TaMoS2Se2 [P3m1], P substituting for S (next to 3 Ta), 1 in 8 by rev-vdW-DF2 -> electronic density of states near the Fermi level (within about 0.4 eV) 0.365 states/eV per atom
beta-tin [I4_1/amd, No. 141], lead at a substitutional site (Pb(Sn)), 12.5% Pb substitution by DFT-PBEsol -> electronic density of states near the Fermi level (within about 0.4 eV) 0.505 states/eV per atom